First-principles data

Calculations on tetrakis(dimethylamido)hafnium adsorbed on a full inhibitor layer of trichloro(propyl)silane (bound by Si(nPr)Cl3 → SiC3H7* + 3 Cl*; 1.3 per nm²) on W (110), bare (1.48 nm² cell) with r²SCAN+rVV10 (remark: the inhibitors move aside, over an unknown barrier) yield a smallest separation between an Hf atom of the molecule and an Cl atom of an inhibitor of 2.97 Å, a minimum interatomic distance between N of the adsorbed molecule and W of the substrate surface of 2.32 Å, a precursor Hf height relative to the top of the undisturbed layer (highest heavy atom) of -0.2 Å and a net Bader charge on the adsorbed molecule of 0.04 e. Calculations on HfCl4 adsorbed on a full inhibitor layer of dichlorodimethylsilane (bound by SiMe2Cl2 + H* → SiC2H6Cl* + HCl; 2.6 per nm²) on amorphous Si3N4 with 4.3 NH2 and 4.3 NH per nm² (1.16 nm² cell) with r²SCAN+rVV10 (remark: one patch of a glass that a learned potential made; the slab has a lower form) yield a smallest separation between an Hf atom of the molecule and an Cl atom of an inhibitor of 2.82 Å, a precursor Hf height relative to the top of the undisturbed layer (highest heavy atom) of 1.5 Å and a net Bader charge on the adsorbed molecule of -0.08 e.